Crystal  Space group  Case  Theory  Remark  A_iso(⁶⁹Ga) [MHz]  ⁶⁹Ga anisotropic hyperfine parameter b (A∥ = a + 2b) [MHz]
wurtzite GaN  P63mc  Fe on Ga's site next to a vacancy of N, charge 0, spin 2, about Cs symmetry, nucleus: Ga with 3 N at 1.94 to 1.96 Å, 3.05 Å from the atom with the most spin, mean of 2 alike  PBEsol on HSE06 geometries  the isotropic part lacks core polarization  -19.1  -0.65
β-Ga₂O₃  C2/m  Ni replacing Ga (NiGa), charge 0, spin 1/2, on the Ga site with 6 O at a mean 2.00 Å, about C1 symmetry, nucleus: Ga with 4 O at 1.81 to 1.87 Å, 3.37 Å from the atom with the most spin  HSE  the isotropic part lacks core polarization  9.28  1.83
zinc-blende GaP  -  vacant P site (VP), charge -2, spin 1/2, about C2 symmetry, nucleus: Ga with 3 P at 2.39 to 2.58 Å and 1 Ga at 2.73 Å, 3.25 Å from the atom with the most spin, mean of 2 alike  HSE  this charge is never the stable one; rough, as it's sensitive to the k-mesh; the isotropic part lacks core polarization  359  11.0
zinc-blende GaAs  -  vacancy–H complex (Va_As–Hᵢ), charge +1, spin 1/2, about Cs symmetry, nucleus: Ga with 1 H at 1.60 Å and 3 As at 2.45 to 2.46 Å, 3.94 Å from the atom with the most spin  DD-PBE0 on HSE06 geometries  this charge is never the stable one; the isotropic part lacks core polarization  400  11.6
InGaZnO₄  P2/m  Si–vacancy complex (SiGa–VZn), Ga and Zn ordered in rows, charge 0, spin 1/2, about C1 symmetry, nucleus: Ga with 5 O at 1.87 to 2.18 Å, 1.89 Å from the atom with the most spin  PBEsol on HSE06 geometries  this charge is never the stable one; the isotropic part lacks core polarization  -87.2  -1.16